Computed values

At the LAK level, TiZrSe2Te2 (P2/m, No. 10) ((001) in-plane biaxial strain of -0.8%) shows a near-Fermi-level density of states (DOS, window half-width ≈ 0.2 eV) of 0.230 states/eV per atom. According to LDA, PtRh (R-3m, No. 166) (shear strain of +1.2% between the [1-100] and [11-20] directions) has a near-Fermi-level density of states (DOS, window half-width ≈ 0.2 eV) of 1.676 states/eV per atom and an average v_F of 4.365 10⁵ m/s. At the GFN1-xTB (tight binding) level, Ge2C3 (R3m, No. 160) (pressure: 8 GPa) shows a near-Fermi-level density of states (DOS, window half-width ≈ 0.2 eV) of 0.175 states/eV per atom. According to PBE, MAX-phase GaTi2C (shear strain of +5.4% between the [0001] and [11-20] directions) has a near-Fermi-level density of states (DOS, window half-width ≈ 0.2 eV) of 0.348 states/eV per atom, an E(ε) − E(0) of 12.87 meV/atom and a tangential stress of 5.414 GPa. According to r2SCAN, Pb (Fm-3m, No. 225) (remark: doubtful) has a near-Fermi-level density of states (DOS, window half-width ≈ 0.2 eV) of 0.486 states/eV per atom. According to r2SCAN, ZrVN2 (Pmm2) (on the lattice of NbVN2) has a near-Fermi-level density of states (DOS, window half-width ≈ 0.2 eV) of 0.629 states/eV per atom and an average v_F of 2.589 10⁵ m/s. At the optB88-vdW level, SnCuAg2 (Pm, No. 6) shows a near-Fermi-level density of states (DOS, window half-width ≈ 0.2 eV) of 0.271 states/eV per atom. According to BLYP, MnFePd3Ni3 (Pmmm) (at 3 GPa) has a near-Fermi-level density of states (DOS, window half-width ≈ 0.2 eV) of 0.678 states/eV per atom, a spin polarization near E_F of -40.82 % and a max. atomic spin moment m_s of 3.615 μB. According to rSCAN, Fe3Co3Ga2C (P4mm) (at 4.5 GPa) has a near-Fermi-level density of states (DOS, window half-width ≈ 0.2 eV) of 0.566 states/eV per atom, a spin polarization near E_F of -15.80 % and a max. atomic spin moment m_s of 2.765 μB. According to r2SCAN, In2Ni3S2 shandite (uniaxially strained by -1.5% along [0001]) has a near-Fermi-level density of states (DOS, window half-width ≈ 0.2 eV) of 0.417 states/eV per atom. At the optB86b-vdW level, CuO (P42/mmc, No. 131) ((001) in-plane biaxial strain of -3%) shows a near-Fermi-level density of states (DOS, window half-width ≈ 0.2 eV) of 0.587 states/eV per atom and an average v_F of 2.807 10⁵ m/s. According to PBE, NiCo2Cu3 (P-3m1, No. 164) has a near-Fermi-level density of states (DOS, window half-width ≈ 0.2 eV) of 0.996 states/eV per atom, a spin polarization near E_F of -70.51 % and a max. atomic spin moment m_s of 1.507 μB. At the PBE level, PtNa2GeO4 (P-3m1, No. 164) shows a near-Fermi-level density of states (DOS, window half-width ≈ 0.2 eV) of 0.508 states/eV per atom. At the LAK level, ordered W0.5Mo0.5N (Pmc21, No. 26) ((100) in-plane biaxial strain of +1.5%) shows a near-Fermi-level density of states (DOS, window half-width ≈ 0.2 eV) of 0.343 states/eV per atom. According to LAK, Ti2TaHfSi4 (Pmmm, No. 47) has a near-Fermi-level density of states (DOS, window half-width ≈ 0.2 eV) of 0.510 states/eV per atom. In experiments on GaPt (P213), the melting point is 1104 °C. According to r2SCAN, GaPt (P213, No. 198) has a near-Fermi-level density of states (DOS, window half-width ≈ 0.2 eV) of 0.213 states/eV per atom and a melting point of 1077 K.